Computed values

1. La2Ti2O7 (Cmc21), (110) surface: the study of adsorption in HSE06 (starting from r2SCAN's structures) energy of adsorption of OH from the Heyd–Scuseria–Ernzerhof (HSE06) functional 1.915 eV
2. Sm3Ni6Sb5 (Pmmn), (011) surface: the study of adsorption in HSE06 (starting from r2SCAN's structures) energy of adsorption of OH from the Heyd–Scuseria–Ernzerhof (HSE06) functional -1.10 eV, E$_{ads}$(Cl) from HSE06 -1.75 eV, ΔE$_{ads}$(Cl) − ΔE$_{ads}$(OH) (HSE06) -0.652 eV